Calculated properties

| crystal | symmetry | system | functional | remark | result |
|---|---|---|---|---|---|
| amorphous In-Zn oxide (In:Zn = 1:1) | - | In atom (neighbours O at 2.09, 2.12, 2.19, 2.28 and 2.32 Å; nearest metal Zn at 2.91 Å; 2.0 Å from the defect) at an O vacancy (charge +1; the missing O was bonded to 2 In and 1 Zn; nearest metals In at 1.9 Å, In at 2.0 Å, Zn at 2.1 Å, Zn at 3.4 Å and Zn at 3.4 Å) | HSE06 on r2SCAN geometries | a learned potential made the glass; it may ionize in a larger cell; this form is never the stable one in HSE06 | net s spin on the atom (in its PAW sphere) 0.024 electrons; net p spin on the atom (in its PAW sphere) 0.018 electrons; net d spin on the atom (in its PAW sphere) 0.008 electrons |
| interstitial molecular N₂ in amorphous indium gallium oxide (In:Ga = 1:2) | - | charge 0, as an N2 molecule, with N bonded to In at 2.62 Å, and N bonded to no metal | r2SCAN | a learned potential made the glass | N-N bond length 1.101 Å; highest harmonic wavenumber of the defect's atoms, with the host held 2305 cm-1; mean Bader charge of that N -0.07 e |
| adsorbate-free Ir(111) | - | Cl atom (bonded to B, and to Ir of the surface; one of 2 alike) of intact adsorbed BCl3, surface coverage 0.98 nm⁻² | r2SCAN+rVV10 | at best metastable, as a reacted form is lower | bond length Cl-B 1.97 Å; bond length Cl-Ir (to the surface) 2.42 Å; height above the adsorbate-free surface's top heavy atom 2.4 Å |
| clean (100)-oriented TiN surface | - | reaction Ru(dmbd)(CO)3 → RuC9H10O3* (in which its C bonds to the surface's N; Ru(dmbd)(CO)3 = tricarbonyl(2,3-dimethylbutadiene)ruthenium), surface cell area 1.16 nm² | rev-vdW-DF2//r2SCAN+rVV10 | not checked against measurements | reaction energy (from the separated reactants to the adsorbed products) -1.03 eV |
| gas-phase ion-pair dissociation e⁻ + ReO₃H → ReO₂H⁺ + O⁻ + e⁻ | - | - | B2GP-PLYP-D3(BJ)//ωB97X-D3(BJ) | not checked against measurements | thermochemical threshold energy at 0 K 14.67 eV |
| one Pd adatom on free-standing monolayer 1H-MoS₂ with one Mo replaced by Nb | - | saddle-point geometry for through-sheet diffusion | r2SCAN+rVV10 | - | shortest Pd-Nb distance 3.01 Å; deformation energy of the sheet 6.56 eV |
| low quartz (SiO₂) | - | Fe dopant on a Si site, charge +1, spin 3/2, about C2 symmetry, nucleus: Si with 4 O at 1.60 to 1.69 Å, 3.13 Å from the atom with the most spin, mean of 2 alike | HSE06 | - | net spin on the atom (in its Voronoi cell) 0.008 electrons; net s spin on the atom (in its PAW sphere) 0.002 electrons; net p spin on the atom (in its PAW sphere) 0.004 electrons; net d spin on the atom (in its PAW sphere) 0.002 electrons |
| α-Al2O3 | R-3c | Se on O's site, neutral, 1e20 defects/cm³, averaged over directions | HSE06 (partly with r2SCAN force constants) + T-matrix and Boltzmann transport | the same calculation in r2SCAN missed its lab check | lattice thermal conductivity at 300 K (with only the defect's mass change) 31.0 W/(m K); lattice thermal conductivity at 300 K (with only the defect's force-constant change) 29.6 W/(m K) |
| AlI* on Mo(111) | - | - | RPBE//rev-vdW-DF2 | the same calculation in rev-vdW-DF2 missed its lab check | adsorption energy (negative if bound) -3.29 eV; formation energy (against Al(s), HI(g) and H2(g)) -2.88 eV |
| surface step cyclo[CH(SiCl₃)CHCHCHCH]* → cyclo[CH(SiCl₂)CHCHCHCH]* + Cl* on the Ni-terminated δ-Ni₂Si(100) surface, axes b < a < c | - | - | harmonic transition-state theory on r2SCAN+rVV10//rev-vdW-DF2 | the same calculation in rev-vdW-DF2 missed its lab check on barriers; the barrier may be too low, as DFT didn't follow the whole path | log10 of the forward rate constant in s⁻¹ (200 °C) -2.1; log10 of the forward rate constant in s⁻¹ (300 °C) 0.6; log10 of the forward rate constant in s⁻¹ (400 °C) 2.4; log10 of the backward rate constant in s⁻¹ (300 °C, per site at unit coverages) -10.7; log10 of the reaction probability per collision from the gas (300 °C) 0.0 |
| bare Cu(100) substrate | - | ordered monolayer of the alkyne C20H38 (R-C≡CH → RCC* + ½ H2, R = octadecyl), 1-molecule cell, 3.94 molecules/nm² | BEEF-vdW on rev-vdW-DF2 geometries | this kind of calculation missed its lab check; such changes were mostly too negative | change in work function on coating -1.43 eV |
| gaseous W(CF3)F5⁻ | - | doublet, anion of: pentafluoro(trifluoromethyl)tungsten | ωB97X-D3(BJ) | - | W-C distance 2.241 Å; shortest W-F distance (center to ligand) 1.855 Å; longest W-F distance (center to ligand) 1.935 Å; smallest C-W-F angle 82 degrees; largest C-W-F angle 175 degrees; smallest F-W-F angle 89 degrees |